DFT results

1. Si vacancy near the interface of SiO2 on the (1-100) face of 4H-SiC, 5.5 Å into the 4H-SiC from interface 1, at a site bonded to 4 C: DFT-HSE06 (remark: one site in one model; one charge is only metastable; this method missed its lab check) vertical level above valence band of 4H-SiC (charge -3 to -4) 3.78 eV, relaxation energy after the vertical transition (charge -3 to -4) 0.41 eV, vertical level above valence band of 4H-SiC (charge -4 to -3) 3.00 eV, relaxation energy after the vertical transition (charge -4 to -3) 0.37 eV, mass-weighted displacement ΔQ between the charge states (-3/-4) 1.0 amu^½ Å